Task: estimate the r2SCAN result for the (10-10) surface of C14 Laves phase ScTc2 [P63/mmc] (9.0 Å film).
Answer: surface energy 2.25 J/m2

Q: What does MACE-MPA-0 (machine-learned potential) give for CdSnSe2(110) surface [P4/mmm] (5.8 Å slab)?
A: The surface energy is 0.15 J/m2.

Q: What does r²SCAN+SOC give for wurtzite-derived Mg2SbN3(100) surface (15.4 Å slab) (remark: doubtful: it includes the strain energy of another functional's geometry)?
A: The surface energy is 1.41 J/m2.

Task: estimate the HSE12 result for MoSc3N4(010) surface [P2/c] (12.4 Å slab) (remark: doubtful: it includes the strain energy of another functional's geometry).
Answer: surface energy 2.55 J/m2

Task: estimate the PBEsol result for ScYSi(100) surface [I4/mmm] (8.3 Å slab).
Answer: surface energy 1.43 J/m2

Q: What does r2SCAN give for CuNi5(101) surface [P4/mmm] (4.8 Å slab)?
A: The surface energy is 2.35 J/m2.

Q: What does PBEsol give for Co3W(100) surface [I4/mmm] (8.9 Å slab)?
A: The surface energy is 3.56 J/m2.

Q: What does vdW-DF-cx give for YLaCa2(110) surface [P4mm] (7.9 Å slab) (remark: doubtful: it includes the strain energy of another functional's geometry)?
A: The surface energy is 0.92 J/m2.

Task: estimate the r2SCAN result for Ni2CoMoSi5(100) surface [Imm2] (7.6 Å slab).
Answer: surface energy 1.67 J/m2

Q: What does PBEsol give for the (11-20) surface of Ta4GaGeC2 [P-6m2] (4.7 Å film)?
A: The surface energy is 2.68 J/m2.

Q: What does r²SCAN+SOC give for Zn2CuBa(11-20) surface [R-3m] (6.4 Å slab) (remark: doubtful: it includes the strain energy of another functional's geometry)?
A: The surface energy is 0.77 J/m2.

Q: What does PBEsol give for the (101) surface of PrCo2B2 [I4/mmm] (9.9 Å film) (remark: doubtful: the run may have ended in a false, metastable or unconverged electronic or spin state)?
A: The surface energy is 2.66 J/m2.

Q: What does r²SCAN+D3(BJ)-ATM give for the (101) face of anatase (TiO2) (7.0 Å slab)?
A: The surface energy is 0.74 J/m2.
In experiments on TiO2 (anatase, I41/amd), the mean surface energy is 0.7 J/m².

Task: estimate the PET-MAD-S 1.6 (machine-learned potential) result for Y2GeAs(010) surface [Cmcm] (11.1 Å slab).
Answer: surface energy 0.79 J/m2

Q: What does MACE-MPA-0 (machine-learned potential) give for the (101) surface of Rh3Si [I4/mcm] (8.6 Å film)?
A: The surface energy is 1.98 J/m2.

Q: What does r²SCAN+D3(BJ) give for the (010) surface of Sn3Si6C [Imm2] (5.9 Å film)?
A: The surface energy is 1.20 J/m2.

Task: estimate the HSE06 result for the (010) surface of RuAl2 [Fddd] (8.0 Å film) (remark: doubtful: it includes the strain energy of another functional's geometry).
Answer: surface energy 2.71 J/m2

Q: What does HSE06 give for Fe2YbGe2(100) surface [I4/mmm] (3.9 Å slab) (remark: doubtful: it includes the strain energy of another functional's geometry)?
A: The surface energy is 1.15 J/m2.

Q: What does LDA give for Ga3P2As(010) surface [Cc] (11.7 Å slab) (remark: doubtful: it includes the strain energy of another functional's geometry)?
A: The surface energy is 0.89 J/m2.

Q: What does HSE06 give for Sc2Fe2CSn2(010) surface [C2/m] (5.1 Å slab) (remark: doubtful: it includes the strain energy of another functional's geometry)?
A: The surface energy is 1.67 J/m2.

Task: estimate the HISS result for AlGa4N2As3(11-20) surface [R3m] (5.5 Å slab) (remark: doubtful: it includes the strain energy of another functional's geometry).
Answer: surface energy 0.47 J/m2

Task: estimate the MACE-MPA-0 (machine-learned potential) result for NiCoIn2Sb2(11-20) surface [R3m] (6.5 Å slab).
Answer: surface energy 0.63 J/m2

Q: What does r2SCAN give for Al5NiFe4(110) surface [P4/mmm] (6.1 Å slab)?
A: The surface energy is 1.74 J/m2.

Q: What does HSE06 give for ZnCuPd3(110) surface [Cmcm] (7.9 Å slab) (remark: doubtful: it includes the strain energy of another functional's geometry)?
A: The surface energy is 1.51 J/m2.

Q: What does optB88-vdW give for tetragonal YLiF4(101) surface (9.3 Å slab) (remark: doubtful: it includes the strain energy of another functional's geometry)?
A: The surface energy is 1.22 J/m2.

Task: estimate the HSE06 result for Ni5Ir(010) surface [Cm] (3.8 Å slab) (remark: doubtful: it includes the strain energy of another functional's geometry).
Answer: surface energy 1.89 J/m2

Task: estimate the GAM result for SnCuAg2Se4(100) surface [I-4] (5.9 Å slab) (remark: doubtful: it includes the strain energy of another functional's geometry).
Answer: surface energy 0.32 J/m2

Task: estimate the AM05 result for AgPd4O8(110) surface [C2/m] (15.6 Å slab) (remark: doubtful: it includes the strain energy of another functional's geometry).
Answer: surface energy 0.93 J/m2

Q: What does r²SCAN+rVV10+SOC give for PtIrW2(110) surface [P4/mmm] (7.7 Å slab)?
A: The surface energy is 3.65 J/m2.

Task: estimate the r2SCAN result for the (100) surface of Hg2Zn3Te5 [I-4m2] (6.6 Å film) (remark: doubtful: it includes the strain energy of another functional's geometry).
Answer: surface energy 0.26 J/m2

Task: estimate the r2SCAN result for the (10-11) surface of RhPt4 [R-3m] (9.5 Å film).
Answer: surface energy 2.06 J/m2

Task: estimate the LDA result for CuNiMo(11-20) surface [P-6m2] (4.1 Å slab) (remark: doubtful: it includes the strain energy of another functional's geometry).
Answer: surface energy 2.75 J/m2